Simulation summary

scandium(III) selenide (space group Immm), with the lattice vectors of Ag2Se3 | HSE06 hybrid DFT | N(E) within ~0.2 eV of EF: 0.543 states/eV per atom
ScNi2Ga7 (space group I4/mmm), on the lattice of ScPt2Ga7 | r2SCAN meta-GGA | N(E) within ~0.2 eV of EF: 0.291 states/eV per atom
Zr2HgAl (space group Cmmm) | r2SCAN meta-GGA | N(E) within ~0.2 eV of EF: 0.646 states/eV per atom | average Fermi velocity: 4.280 10⁵ m/s | total-energy difference E − E_P4/mmm: 31.42 meV per atom
TiAgGe2 (space group P4/nmm), with the lattice vectors of HfAgGe2 | DFT (PBEsol) | N(E) within ~0.2 eV of EF: 0.524 states/eV per atom | Voigt–Reuss–Hill shear modulus: 47.12 GPa | Young's modulus E in the Hill approximation: 119.5 GPa | second-order elastic constant C11: 139.7 GPa | second-order elastic constant C12: 78.82 GPa | second-order elastic constant C13: 54.13 GPa
VCr2Mn3 (space group P4/mmm) | optB88-vdW | N(E) within ~0.2 eV of EF: 1.356 states/eV per atom
TaPdTe4 (space group Cm), with the lattice vectors of VPdTe4 | rev-vdW-DF2 | N(E) within ~0.2 eV of EF: 0.502 states/eV per atom
PtAg (space group Fd-3m) | r²SCAN+SOC (remark: doubtful) | N(E) within ~0.2 eV of EF: 0.474 states/eV per atom
MgTi2N (space group C2/m), on the lattice of MgZr2N | DFT (PBEsol) | N(E) within ~0.2 eV of EF: 0.827 states/eV per atom | average Fermi velocity: 2.514 10⁵ m/s